First-principles data

Crystal & Space group & System & Theory & Remark & Result \\
\hline
gas-phase dissociation HfCp2F2 → HfCp2F + F & - & - & ωB97M-V//ωB97X-D3(BJ) & not checked against measurements & bond dissociation energy at 0 K 6.28 eV \\
beta-gallium(III) oxide & C2/m, No. 12 & vacancy on the Ga sublattice, Ga site surrounded by 4 O atoms averaging 1.84 Å away, m$_{tot}$(q = +2) = 3 μB, m$_{tot}$(q = +1) = 2 μB & HISS & the same atoms are lower as another defect; the spin is unsure; the host also self-traps holes; such values missed their lab check & vertical photoionization energy (hole release from charge +2) 2.60 eV \\
amorphous indium gallium zinc oxide with an atomic ratio of In:Ga:Zn = 5:1:6 & - & In atom (neighbours O at 2.08, 2.10, 2.12, 2.17 and 2.18 Å; nearest metal In at 3.09 Å; 4.69 Å from the defect) at an O vacancy (charge +1; the missing O was bonded to 4 Zn; nearest metals Zn at 1.8 Å, Zn at 1.8 Å, Zn at 1.9 Å, Zn at 2.1 Å and Ga at 3.4 Å) & HSE06 on r2SCAN geometries & not checked against measurements; a learned potential made the glass; it may ionize in a larger cell; this method's Ga and In couplings were 30 to 70% too small in two measured radicals; the isotropic part lacks core polarization; this form is never the stable one in HSE06 & isotropic ¹¹⁵In hyperfine coupling 108 MHz; principal ¹¹⁵In hyperfine value (smallest in size) 105 MHz; principal ¹¹⁵In hyperfine value (middle in size) 105 MHz; principal ¹¹⁵In hyperfine value (largest in size) 115 MHz \\
La-doped HfO2/SiO2 on Si(001) & - & O atom (bonded to 2 Si at 1.63 to 1.67 Å with an angle of 135°; 3.5 Å from the defect's centre; 0.9 Å into the amorphous SiO2 from the Si/SiO2 interface at the channel's lower face) at a Si dangling bond (backed by three Si) (charge 0; spin moment 1 μB; 0.7 Å into the Si from the Si/SiO2 interface at the channel's lower face) in a stack & PBEsol ΔSCF on HSE06 geometries & atoms' shifts narrowly missed their lab check; one small model of the interface; the mean of any spin-split line & core-level O 1s binding-energy shift (relative to the same atom without the defect) -0.03 eV \\
Cr adatom on a free-standing 1T-HfS$_2$ monolayer with a nearest-neighbour S divacancy across the layer, one vacancy in the top and one in the bottom face & - & - & HSE06+rVV10 on r2SCAN+rVV10 geometries & the same calculation in r2SCAN+rVV10 missed its lab check & binding energy (at its deepest site, against the free atom, positive if bound) 2.61 eV; energy relative to the free atom (at the transition state for passing through) -0.88 eV; energy relative to an adatom on the pristine sheet (at its deepest site) -0.43 eV; energy relative to an adatom on the pristine sheet (at the transition state for passing through) 1.30 eV \\
the gas-phase reaction AlH2I → AlH2 + I & - & - & ωB97M-V//PBE0-D3(BJ) & not checked against measurements & reaction enthalpy at 298 K 348.7 kJ/mol \\
reaction Mo(CH2CHCH2)Cp(CO)2(g) + 3 H2(g) → Mo(s) + 4 C2H4(g) + 2 CO(g) & - & - & r2SCAN+rVV10//rev-vdW-DF2 & this method missed its lab check, putting depositions too far uphill & electronic reaction energy 2.50 eV; reaction free energy with each gas at 1 bar (200 °C) 0.75 eV; reaction free energy with each gas at 1 bar (300 °C) 0.34 eV; reaction free energy with each gas at 1 bar (400 °C) -0.06 eV \\
O monovacancy near the interface of Al$_2$O$_3$-capped, As-terminated In$_{0.5}$Ga$_{0.5}$As(001) & - & 4.1 Å into the amorphous Al2O3 from interface 1, the upper As-terminated (001) face of In0.5Ga0.5As against Al2O3, at a site bonded to 3 Al & HISS & one site in one model; shallow levels aren't counted & stable charge across the gap of In0.5Ga0.5As 0.00 e \\